Computed values

* amorphous InGaZnO4 of low density (5.53 g/cm³), O atom (bonded to 2 In and 1 Ga; 3.28 Å from the defect) at interstitial H (charge -1; as a hydroxyl; nearest metals In at 2.5 Å, Ga at 2.6 Å, In at 2.8 Å, In at 2.8 Å and Zn at 2.9 Å): HSE06 on r2SCAN geometries (remark: such values missed their lab check; a learned potential made the glass; it may ionize in a larger cell; metals trap two of the electrons, and in HSE06 such forms are almost never as stable as charge +1) ¹⁷O quadrupole coupling C_Q (eQV_zz/h) 5.99 MHz